First-principles data

Compound, Space group, Case, experimental value, Functional, Remark, Calculated smallest direct gap [eV]
Zn3MgSe3Te, No. 38, -3% (001) biaxial strain, -, DFT-HSE06, -, 2.087
In3Ga2P2Sb3, C2, -1.6% biaxial strain in the (010) plane, -, DFT-HSE06, -, 0.871
Mg2SiO4, P-3m1, +1.2% uniaxial strain along [1-100], "unstrained Mg2SiO4 (forsterite, Pnma): optical gap 7.5 eV (single crystal, onset of absorption, possibly excitonic, band gap may be higher, optical transmission)", MVS, -, 5.964
Ag2KSbSe4, No. 121, +1% (100) biaxial strain, -, optB88-vdW, doubtful: the gap is so narrow that the bands may be crossed or inverted, 0.260